Calculated properties

Cu_Si at the (110) twin boundary of MnP-type NiSi, solute coverage of one atom per 0.68 nm²; GGA-PBEsol (remark: not checked against measurements); ΔE_seg for the lowest-energy segregation site, bulk NiSi substitutional reference (negative = attractive): -0.66 eV